First-principles data

Q: What does PBE0-D3(BJ) give for the gas-phase reaction SiI3OCH(CH2N(CH3)2)(CH3) → CH3N(CH3)CH2CHCH2 + SiI3OH?
A: The abs(ν_imag) at the TS is 876 cm-1, the TS C···H distance (bond cleavage) is 1.204 Å, the TS C···O distance (bond cleavage) is 2.318 Å and the O-H bond length in the transition state (forming bond) is 1.555 Å.